Calculated properties

- purple plague (AuAl2) (Fm-3m), at the lattice parameters of AuGa2: PBE average DOS within approximately ±0.2 eV of the Fermi level 0.317 states/eV per atom, average electron speed at the Fermi level 10.83 10⁵ m/s
- GaSbBP3 (P3m1): PBEsol average DOS within approximately ±0.2 eV of the Fermi level 0.307 states/eV per atom
- tetragonal YSi2 (I4/mmm): r²SCAN+rVV10 average DOS within approximately ±0.2 eV of the Fermi level 0.316 states/eV per atom, average electron speed at the Fermi level 8.441 10⁵ m/s
- tetragonal Ti2MoAl5 (P4/mmm): r2SCAN (remark: doubtful: the average over energy may be far from the value at the Fermi level itself, and can even change the other way) average DOS within approximately ±0.2 eV of the Fermi level 0.501 states/eV per atom
- NbO (Pm-3m), at 6 GPa: rev-vdW-DF2 average DOS within approximately ±0.2 eV of the Fermi level 0.368 states/eV per atom
- orthorhombic W2IrPt (Pmm2): PBEsol average DOS within approximately ±0.2 eV of the Fermi level 0.474 states/eV per atom, average electron speed at the Fermi level 5.529 10⁵ m/s, Voigt–Reuss–Hill shear modulus 196.9 GPa, Hill-averaged Young's modulus 496.8 GPa, polarization-averaged intraband plasma energy 5.408 eV, orientation-averaged ρλ product 10.36 10⁻¹⁶ Ω m²
- P-Ti3AlC, -2.25% (001) biaxial strain, out-of-plane dimension fixed: LDA average DOS within approximately ±0.2 eV of the Fermi level 0.580 states/eV per atom
- tetragonal TaNbN2 (P4/mmm), at the lattice parameters of TaNbC2: PBE average DOS within approximately ±0.2 eV of the Fermi level 0.505 states/eV per atom
- Na2Au (I4/mcm): PBEsol+D3(BJ) average DOS within approximately ±0.2 eV of the Fermi level 0.285 states/eV per atom
- beta′-AuZn: revTPSS average DOS within approximately ±0.2 eV of the Fermi level 0.231 states/eV per atom, average electron speed at the Fermi level 14.84 10⁵ m/s, polarization-averaged intraband plasma energy 9.497 eV, orientation-averaged ρλ product 8.188 10⁻¹⁶ Ω m²
- cubic AuGa2 (Fm-3m): PBEsol average DOS within approximately ±0.2 eV of the Fermi level 0.308 states/eV per atom, average electron speed at the Fermi level 11.17 10⁵ m/s, polarization-averaged intraband plasma energy 7.623 eV, orientation-averaged ρλ product 10.25 10⁻¹⁶ Ω m²
- tetragonal AgAuI2 (I4/mcm), at the lattice parameters of AgTlI2: PBEsol average DOS within approximately ±0.2 eV of the Fermi level 0.733 states/eV per atom
- tetragonal NiCoSi2 (P4/mmm): r2SCAN average DOS within approximately ±0.2 eV of the Fermi level 0.492 states/eV per atom, average electron speed at the Fermi level 4.013 10⁵ m/s
- tetragonal HfZrC2 (I4_1/amd): LDA average DOS within approximately ±0.2 eV of the Fermi level 0.138 states/eV per atom
- tetragonal ZrCu (P4/nmm): PW91+SOC average DOS within approximately ±0.2 eV of the Fermi level 0.588 states/eV per atom, average electron speed at the Fermi level 4.945 10⁵ m/s
- tetragonal HfMoC2 (P-4m2): PBE average DOS within approximately ±0.2 eV of the Fermi level 0.501 states/eV per atom, average electron speed at the Fermi level 3.924 10⁵ m/s
- hexagonal VB2: PBEsol average DOS within approximately ±0.2 eV of the Fermi level 0.391 states/eV per atom, average electron speed at the Fermi level 5.075 10⁵ m/s, Voigt–Reuss–Hill shear modulus 256.6 GPa, Hill-averaged Young's modulus 599.1 GPa, elastic stiffness constant C11 712.4 GPa, elastic stiffness constant C12 125.5 GPa [experiment: Young's modulus 510 GPa]
- MoSiC2 (R3m): PBE average DOS within approximately ±0.2 eV of the Fermi level 0.384 states/eV per atom, average electron speed at the Fermi level 3.056 10⁵ m/s
- TaWAl4 (P4/mmm): PBE average DOS within approximately ±0.2 eV of the Fermi level 0.768 states/eV per atom
- ZrPt3 (P63/mmc), on the lattice of ZrNi3: r2SCAN (remark: doubtful) average DOS within approximately ±0.2 eV of the Fermi level 0.088 states/eV per atom
- LiCo2Ge (Fm-3m): PBEsol average DOS within approximately ±0.2 eV of the Fermi level 0.586 states/eV per atom, average electron speed at the Fermi level 3.774 10⁵ m/s
- tetragonal AuInSb (P4/nmm): LDA (remark: doubtful) average DOS within approximately ±0.2 eV of the Fermi level 0.358 states/eV per atom
- hcp Re (P63/mmc), -2.4% biaxial strain in the (0001) plane: PBEsol average DOS within approximately ±0.2 eV of the Fermi level 0.729 states/eV per atom, polarization-averaged intraband plasma energy 8.374 eV, ħω_p,ab 7.685 eV, c-axis Drude plasma frequency 9.605 eV, orientation-averaged ρλ product 5.405 10⁻¹⁶ Ω m², (ρλ)_ab 6.479 10⁻¹⁶ Ω m²
- D022 TiAl3 (I4/mmm): r2SCAN average DOS within approximately ±0.2 eV of the Fermi level 0.404 states/eV per atom, average electron speed at the Fermi level 4.999 10⁵ m/s, Voigt–Reuss–Hill shear modulus 96.87 GPa, Hill-averaged Young's modulus 227.1 GPa, elastic stiffness constant C11 209.4 GPa, elastic stiffness constant C12 92.35 GPa [experiment: shear modulus 93 GPa (tI8, polycrystal, average of single-crystal constants), Young's modulus 215 GPa, C11 217.7 GPa (tetragonal, single crystal), C12 57.7 GPa (tetragonal, single crystal)]
- tetragonal W2RuCu (I4/mmm), at the lattice parameters of Ta2RuCu: r2SCAN average DOS within approximately ±0.2 eV of the Fermi level 0.917 states/eV per atom, average electron speed at the Fermi level 3.566 10⁵ m/s, polarization-averaged intraband plasma energy 5.078 eV, ħω_p,ab 5.228 eV, c-axis Drude plasma frequency 4.766 eV, orientation-averaged ρλ product 9.048 10⁻¹⁶ Ω m²
- cubic Li2PdIn (F-43m): PBEsol average DOS within approximately ±0.2 eV of the Fermi level 0.366 states/eV per atom, average electron speed at the Fermi level 8.951 10⁵ m/s, Voigt–Reuss–Hill shear modulus 22.58 GPa, Hill-averaged Young's modulus 61.01 GPa, elastic stiffness constant C11 78.99 GPa, elastic stiffness constant C12 62.99 GPa
- hexagonal LaI (P6_3/mmc): r2SCAN average DOS within approximately ±0.2 eV of the Fermi level 0.489 states/eV per atom, average electron speed at the Fermi level 3.810 10⁵ m/s
- orthorhombic ZrTaSi (Ima2): PBE average DOS within approximately ±0.2 eV of the Fermi level 0.555 states/eV per atom
- cubic LaZn3 (Pm-3m): rev-vdW-DF2 average DOS within approximately ±0.2 eV of the Fermi level 0.994 states/eV per atom
- trigonal CaAl2Ga2 (P-3m1), at the lattice parameters of CaAl2Si2: PBE average DOS within approximately ±0.2 eV of the Fermi level 0.551 states/eV per atom
- trigonal TiCuAl (P3m1), at the lattice parameters of NiCuAl: r2SCAN average DOS within approximately ±0.2 eV of the Fermi level 0.461 states/eV per atom, average electron speed at the Fermi level 2.636 10⁵ m/s
- rock-salt TiN (Fm-3m), +3.6% uniaxial strain along [001], other dimensions held: r2SCAN average DOS within approximately ±0.2 eV of the Fermi level 0.430 states/eV per atom, average electron speed at the Fermi level 6.959 10⁵ m/s, polarization-averaged intraband plasma energy 7.636 eV, ħω_p,ab 7.745 eV, c-axis Drude plasma frequency 7.412 eV, orientation-averaged ρλ product 6.095 10⁻¹⁶ Ω m² [experiment: unstrained TiN (Fm-3m): plasma energy 7 eV]